When Ti2NbMo (F-43m) is calculated with r2SCAN meta-GGA, the largest atomic moment is 1.01 μB, the magnetisation is 0.39 T, the size of the spin polarisation at Fermi level is 31 % and the lead of parallel spins over the best other order is 47.7 meV per magnetic atom.

When FeCo2Pd3 (P-3m1) is calculated with r2SCAN meta-GGA, the largest atomic moment is 3.33 μB, the magnetisation is 1.17 T, the size of the spin polarisation at Fermi level is 54 % and the lead of parallel spins over the best other order is 31 meV per magnetic atom.

When Na7Ni3Al10O24 (Amm2) is calculated with r2SCAN meta-GGA (remark: the magnetic order is undecided), the largest atomic moment is 1.98 μB, the magnetisation is 0.08 T and the lead of parallel spins over the best other order is -0.1 meV per magnetic atom.

We ran r2SCAN+U+rVV10 on O1-CoO2 (P-3m1) (remark: the magnetic order is undecided) and found that its largest atomic moment is 1.04 μB and its magnetisation is 0.00 T.

When TaFe2As3 (I4/mmm) is calculated with r2SCAN+rVV10 (remark: the magnetic order is undecided), the largest atomic moment is 2.68 μB, the magnetisation is 0.62 T, the size of the spin polarisation at Fermi level is 19 % and the lead of parallel spins over the best other order is 2 meV per magnetic atom.

When Ca2TiVN4 (R-3m) is calculated with r2SCAN meta-GGA (remark: the magnetic order is undecided), the largest atomic moment is 0.88 μB, the magnetisation is 0.00 T, the size of the spin polarisation at Fermi level is 0.00 % and the lead of parallel spins over the best other order is -2 meV per magnetic atom.

We ran r2SCAN meta-GGA on full-Heusler Fe2VGe and found that its largest atomic moment is 1.81 μB, its magnetisation is 0.00 T and its size of the spin polarisation at Fermi level is 0.00 %.

When Cu2MnTiO6 (P1) is calculated with r2SCAN+U (remark: the magnetic order is undecided), the largest atomic moment is 2.55 μB, the magnetisation is 0.12 T and the lead of parallel spins over the best other order is -34 meV per magnetic atom.